Simulation summary

1. Mg2ZnTe3 (Cc), holes: r2SCAN with spin–orbit coupling Seebeck coefficient S at T = 600 K and doping concentration 1e+18 cm⁻³ 614 μV/K, Seebeck coefficient S at T = 600 K and doping concentration 1e+19 cm⁻³ 417 μV/K, Seebeck coefficient S at T = 600 K and doping concentration 1e+20 cm⁻³ 226 μV/K, Seebeck coefficient S at T = 600 K and doping concentration 1e+21 cm⁻³ 79 μV/K